{"compound": "Mn substituting for Al at the Σ7 (321)[-111] symmetric tilt grain boundary in CsCl-type RuAl", "system": "one solute atom per 1.00 nm²", "method": "PBEsol", "remark": "not checked against measurements", "impurity segregation energy at the most favourable site with respect to a substitutional lattice site in bulk RuAl (negative = exothermic) [eV]": 0.00}
{"compound": "Ru-site Mn at the commensurate RuAl(110)/TaN(0001) heterointerface, with TaN in the WC structure type and Ta-terminated", "system": "one solute atom per 1.51 nm², with TaN strained 1.6% and -0.5% to fit a 6:10 surface-cell match at 24.7° rotation", "method": "r2SCAN", "remark": "not checked against measurements; an idealized interface, with no sites tried inside the TaN", "impurity segregation energy at the most favourable site with respect to a substitutional lattice site in bulk RuAl (negative = exothermic) [eV]": 0.12}